First-principles data

With scalar-relativistic LDA, we obtain for the Te–La pair (neutral atoms, isolated) (lowest electronic state found, relative to the separated-atom limit) (remark: not checked against measurements) a V(r = 0.35 Å) of 10392.3 eV, a V(r = 0.4 Å) of 7207.1 eV, a V(r = 0.45 Å) of 5148.2 eV, a V(r = 0.5 Å) of 3752.2 eV, a V(r = 0.6 Å) of 2047.1 eV and a V(r = 0.7 Å) of 1228.8 eV.
Calculations on an isolated pair of neutral Cr and Rb atoms (lowest electronic state found, relative to the separate atoms) with scalar-relativistic MP2 (remark: not checked against measurements; less sure, as one determinant describes the pair poorly) yield a V(r = 1 Å) of 122.3 eV, a V(r = 2.2 Å) of 1.522 eV, a V(r = 2.4 Å) of 0.730 eV, a V(r = 2.6 Å) of 0.239 eV and a V(r = 2.8 Å) of -0.071 eV.